Simulation summary

formula & system & method & remark & result \\
\hline
freestanding Hf$_{0.5}$Zr$_{0.5}$O$_2$ membrane with (001) faces and 6 cation layers, derived from the monoclinic P21/c polymorph & Hf/Zr alternating plane by plane, after adsorption of 1 NH$_3$ per side per 27 Å² cell & HSE06 on r²SCAN+rVV10 geometries & not checked against measurements; sensitive to the arrangement of H; the k-mesh can miss a band edge & electron affinity χ referenced to the bulk CBM on the side with the higher vacuum level 1.88 eV; electron affinity (EA) based on the bulk conduction band edge, on the side where the vacuum level is lower 1.72 eV \\
freestanding HfO$_2$ membrane with (011) faces and 12 cation layers, derived from the polar oIII polymorph (Pca2_1) & polar axis: c, supercell: 1×2, negative-to-positive face transfer: 1 O²⁻ per 74 Å² & one-shot HSE06 on r²SCAN+rVV10 orbitals and geometries & not checked against measurements; the k-mesh can miss a band edge & electron affinity (EA) based on the bulk conduction band edge, on the face with positive polarisation charge 0.93 eV; E$_{ea}$ relative to the bulk conduction-band edge (negatively polarised face) 0.95 eV \\